Simulation summary

CdCu2O3 [Pmmn]; r2SCAN; density: 6.750 g/cm³; mean distance to the nearest neighbour: 1.939 Å; lattice constant a: 3.989 Å; lattice constant b: 9.892 Å; mean distance from Cd to its 6 nearest neighbours: 2.369 Å